RbIBr2 in P63/mmc was studied in HISS, where its calculated smallest direct gap equals 3.582 eV, its hole mass (harmonic mean over directions) equals 2.041 m_e, its elastic constant C11 equals 8.12 GPa, its elastic constant C12 equals 5.37 GPa, its elastic constant C13 equals 6.87 GPa and its elastic constant C33 equals 15.68 GPa.

Within HSE06, PbSiO4 in Cmmm (on the lattice of SnSiO4) is found to have a calculated smallest direct gap of 2.809 eV.